SnZn₂Ti₅ (I4/mmm, No. 139) was studied in r2SCAN, where its reflectance (450 nm) equals 49 %, its reflectance (550 nm) equals 52 %, its reflectance (633 nm) equals 52 % and its reflectance (650 nm) equals 53 %. AlGaRh₄Sc₂ (P4/mmm, No. 123) was studied in r2SCAN, where its reflectance (450 nm) equals 41 %, its reflectance (550 nm) equals 48 %, its reflectance (633 nm) equals 57 % and its reflectance (650 nm) equals 57 %. Within r2SCAN, Au₄Ag₂Ba (I4/mmm, No. 139) is found to have a reflectance (450 nm) of 52 %, a reflectance (550 nm) of 62 %, a reflectance (633 nm) of 62 % and a reflectance (650 nm) of 63 %. Within r2SCAN, Ca2CuSn6 (Amm2) is found to have a reflectance (450 nm) of 61 %, a reflectance (550 nm) of 64 %, a reflectance (633 nm) of 67 % and a reflectance (650 nm) of 67 %. Ni₃Y₃Ge (C2/m, No. 12) was studied in r2SCAN, where its reflectance (450 nm) equals 50 %, its reflectance (550 nm) equals 56 %, its reflectance (633 nm) equals 59 % and its reflectance (650 nm) equals 59 %. Within r2SCAN, SnIrCa (P6̄2m, No. 189) is found to have a reflectance (450 nm) of 51 %, a reflectance (550 nm) of 57 %, a reflectance (633 nm) of 61 % and a reflectance (650 nm) of 60 %. Within r2SCAN+rVV10, AuAg₃Te₂ (Ibam, No. 72) is found to have a reflectance (450 nm) of 45 %, a reflectance (550 nm) of 43 %, a reflectance (633 nm) of 43 % and a reflectance (650 nm) of 43 %. Ga₄Ru₂Y₃ (C2/m, No. 12) was studied in r2SCAN, where its reflectance (450 nm) equals 48 %, its reflectance (550 nm) equals 54 %, its reflectance (633 nm) equals 56 % and its reflectance (650 nm) equals 56 %. Within r2SCAN, Ni₂CaH₆ (P6/mmm, No. 191) is found to have a reflectance (450 nm) of 13 %, a reflectance (550 nm) of 22 %, a reflectance (633 nm) of 30 % and a reflectance (650 nm) of 30 %. Within r2SCAN, CdAgPu (P6̄m2, No. 187) is found to have a reflectance (450 nm) of 57 %, a reflectance (550 nm) of 56 %, a reflectance (633 nm) of 57 % and a reflectance (650 nm) of 57 %. Hf2TaNb5 (I4/mmm) was studied in r2SCAN, where its reflectance (450 nm) equals 48 %, its reflectance (550 nm) equals 47 %, its reflectance (633 nm) equals 65 % and its reflectance (650 nm) equals 68 %. LaWN3 (P4mm) was studied in r2SCAN, where its reflectance (450 nm) equals 35 %, its reflectance (550 nm) equals 31 %, its reflectance (633 nm) equals 29 % and its reflectance (650 nm) equals 29 %. BiAuMg₃ (P2₁/m, No. 11) was studied in r2SCAN, where its reflectance (450 nm) equals 63 %, its reflectance (550 nm) equals 58 %, its reflectance (633 nm) equals 56 % and its reflectance (650 nm) equals 56 %. SnSc₄AsSe₂ (P2/m, No. 10) was studied in r2SCAN, where its reflectance (450 nm) equals 37 %, its reflectance (550 nm) equals 38 %, its reflectance (633 nm) equals 41 % and its reflectance (650 nm) equals 41 %. Pt₂Y₃ (P3̄m1, No. 164) was studied in r2SCAN, where its reflectance (450 nm) equals 30 %, its reflectance (550 nm) equals 49 %, its reflectance (633 nm) equals 53 % and its reflectance (650 nm) equals 54 %. Ni₂Ac₂I (P6̄m2, No. 187) was studied in r2SCAN+rVV10, where its reflectance (450 nm) equals 42 %, its reflectance (550 nm) equals 44 %, its reflectance (633 nm) equals 44 % and its reflectance (650 nm) equals 46 %. Within r2SCAN, Zr2Rh5Sn (Pbam) is found to have a reflectance (450 nm) of 55 %, a reflectance (550 nm) of 56 %, a reflectance (633 nm) of 57 % and a reflectance (650 nm) of 57 %. Within r2SCAN, Ca2Pd4GeSi (P-3m1) is found to have a reflectance (450 nm) of 38 %, a reflectance (550 nm) of 42 %, a reflectance (633 nm) of 65 % and a reflectance (650 nm) of 67 %. AuAg₄Pd₃ (Immm, No. 71) was studied in r2SCAN, where its reflectance (450 nm) equals 55 %, its reflectance (550 nm) equals 59 %, its reflectance (633 nm) equals 64 % and its reflectance (650 nm) equals 64 %. Ir₃W (Pmmn, No. 59) was studied in r2SCAN, where its reflectance (450 nm) equals 62 %, its reflectance (550 nm) equals 61 %, its reflectance (633 nm) equals 60 % and its reflectance (650 nm) equals 60 %. Within r2SCAN+rVV10, RhSrGe (P4/nmm, No. 129) is found to have a reflectance (450 nm) of 33 %, a reflectance (550 nm) of 42 %, a reflectance (633 nm) of 54 % and a reflectance (650 nm) of 55 %. Ni₄TmB (P6/mmm, No. 191) was studied in r2SCAN, where its reflectance (450 nm) equals 59 %, its reflectance (550 nm) equals 62 %, its reflectance (633 nm) equals 62 % and its reflectance (650 nm) equals 62 %. Within r2SCAN, Ru₃La₂ (Cmce, No. 64) is found to have a reflectance (450 nm) of 60 %, a reflectance (550 nm) of 60 %, a reflectance (633 nm) of 58 % and a reflectance (650 nm) of 59 %. Ir₃W₂B₅ (Imm2, No. 44) was studied in r2SCAN, where its reflectance (450 nm) equals 50 %, its reflectance (550 nm) equals 53 %, its reflectance (633 nm) equals 53 % and its reflectance (650 nm) equals 54 %.